crystal	symmetry	case	functional	result
SnSi5C6	No. 146	-1.6% equibiaxial strain in (0001)	DFT-PBEsol	a-axis length 5.378 Å; c-axis length 15.60 Å; mass density 4.223 g/cm³; mean nearest-neighbour distance 1.885 Å; shortest Sn–X distance (X in the first shell) 2.094 Å; maximum first-shell Sn–neighbour separation r_max 2.099 Å
TiS2	P63/mmc	-1.5% uniaxial strain along [0001]	DFT (LDA)	lowest optical phonon frequency at Γ (imaginary shown as negative) 22.66 cm⁻¹